AgBi2SbS6 (R3) by r2SCAN+rVV10 and r2SCAN (remark: signs depend on the cell's orientation) => piezoelectric coefficient d11 -41.0 pC/N, piezoelectric coefficient d14 -43.8 pC/N, piezoelectric coefficient d15 64.6 pC/N, piezoelectric coefficient d22 28.1 pC/N, piezoelectric coefficient d31 4.9 pC/N, piezoelectric coefficient d33 10.0 pC/N